First-principles data

orthorhombic ordered Sn$_{0.75}$Ge$_{0.25}$O$_2$ (#21), neutral missing O atom (site 2 of 3), 36-atom simulation cell, with respect to the elemental phases
functional: DFT-PBEsol
formation energy: 3.66 eV

monoclinic scandium titanium arsenide (ScTiAs$_2$) (#12)
functional: BEEF-vdW
remark: doubtful: it includes the strain energy of another functional's geometry
energy of mixing from ScAs and TiAs in the P63/mmc structure: 38.52 meV/atom

(11-20) hexagonal Ti-Pt-Ni-Al compound Ti$_2$PtNiAl$_2$ surface (#187), 8.7 Å thick layer
functional: DFT (r2SCAN)
mean distance to the nearest neighbour: 2.526 Å
distance between the film's outermost nuclei: 6.997 Å
shortest distance between two atoms: 2.406 Å

Hf5In (P4/mmm), (110) surface, 6.6 Å film
functional: hybrid DFT (HSE06)
remark: doubtful: it includes the strain energy of another functional's geometry
surface energy: 1.70 J/m²

hexagonal La-Rh compound La$_7$Rh$_3$ (#186), Ni substituting for Rh, on 1 of 12 sublattice sites
functional: PET-OMat-S (machine-learned potential)
substitution energy: 1.01 eV

rutile germanium dioxide (#136), Ta substituting for Ge, on 1 of 8 sublattice sites
functional: optB88-vdW
remark: doubtful: the moment doesn't fit the electron count, so bands are partly filled on this k-mesh
net spin moment of the cell: 0.807 μB
largest spin moment on one atom: 0.516 μB

FeIr2Ni8 (C2/m), (110) surface, 6.8 Å film
functional: MACE-MPA-0 (machine-learned potential)
surface energy: 2.64 J/m²

orthorhombic Ti-Mn-Pt compound Ti$_5$MnPt$_6$ (#71)
functional: r2SCAN+rVV10
magnetic moment: 0.55 μB per atom